DFT results

r²SCAN+rVV10 gives C14H18Cl2N2O2 (P-1, #2) an electron m* at 17° relative to [110] of 1.7 m₀, an effective mass m_n* for electrons 20° away from the a axis of 2.5 m₀ and a conduction-band effective mass normal to the (001) plane of 48 m₀.
r2SCAN gives Co6RhIr (P-6m2, #187) a N(E_F) with SOC of 0.74 per eV per atom and an E_coh with spin-orbit coupling of 4.92 eV per atom.
r2SCAN gives LaYGaAl (F-43m, #216) a plasma energy ħω_p of 3.88 eV, a root-mean-square Fermi velocity of 6.23 ×10⁵ m/s and a product of electrical resistivity ρ and carrier mean free path λ of 22.3 ×10⁻¹⁶ Ω m².
r2SCAN predicts that HfPt7Si2 (I4/mmm, #139) has a DOS at the Fermi level of 0.22 per eV per atom.